Computed values

r2SCAN+U run on CaMo₂O₄ (I4₁/amd, tetragonal) finished: magnetic moment = 0.00 μB per atom
DFT-r2SCAN run on Hf₅Ir₃B (P6₃/mcm, hexagonal) finished: magnetic moment = 0.00 μB per atom
r2SCAN+rVV10 run on InTeCl (Pnnm, orthorhombic) finished: magnetic moment = 0.00 μB per atom
DFT-PBE run on HfW₈Ga (P4mm, tetragonal) finished: magnetic moment = 0.00 μB per atom
DFT-r2SCAN run on Fe₃ZrN₄ (Pm3̄m, cubic) finished: magnetic moment = 0.00 μB per atom
DFT-PBE run on alpha-KNO₃ (Pnma, orthorhombic) finished: magnetic moment = 0.00 μB per atom
HSEsol run on La₄OsBrCl₃ (P1̄, triclinic) finished: magnetic moment = 0.00 μB per atom
r2SCAN+U run on Ba2Fe2O5 (Ama2) finished: magnetic moment = 0.00 μB per atom
r2SCAN+U run on Sr₂CeZrO₆ (P2₁/c, monoclinic) finished: magnetic moment = 0.00 μB per atom
r2SCAN+U run on Ag4U3O10 (Cmmm) (remark: the magnetic order is undecided) finished: magnetic moment = 0.06 μB per atom
DFT-r2SCAN run on Ca2UOs2 (P4/mbm) finished: magnetic moment = 0.33 μB per atom
r2SCAN+rVV10 run on Tl₂NbOF₅ (I4mm, tetragonal) finished: magnetic moment = 0.00 μB per atom
DFT-PBE run on ZnMn₂O₄ (Imma, orthorhombic) finished: magnetic moment = 0.29 μB per atom
HSEsol run on Cs₂GeI₂Br₄ (Cmmm, orthorhombic) finished: magnetic moment = 0.00 μB per atom
DFT-r2SCAN run on GdMg₄Pd₃Ag₂ (P2/m, monoclinic) finished: magnetic moment = 0.00 μB per atom
DFT-r2SCAN run on CaPbLa₂O₆ (P2₁/c, monoclinic) finished: magnetic moment = 0.00 μB per atom
DFT-r2SCAN run on LuNi₂ (Imma, orthorhombic) finished: magnetic moment = 0.16 μB per atom
DFT-r2SCAN run on U₂Ta₆N₇ (Fm3̄m, cubic) finished: magnetic moment = 0.00 μB per atom
HSEsol run on KLiGeF₆ (P6₃mc, hexagonal) finished: magnetic moment = 0.00 μB per atom
DFT-PBE run on BaRu2O6 (P-31m) finished: magnetic moment = 0.00 μB per atom
HSEsol run on CsRbSn2I6 (Pm) finished: magnetic moment = 0.00 μB per atom
r2SCAN+D4 run on SbBrCl4 (P1) finished: magnetic moment = 0.00 μB per atom
DFT-r2SCAN run on Bi₂B₃O₆(PO₄) (P1, triclinic) finished: magnetic moment = 0.00 μB per atom
DFT-r2SCAN run on NpF₅ (I4/m, tetragonal) finished: magnetic moment = 0.00 μB per atom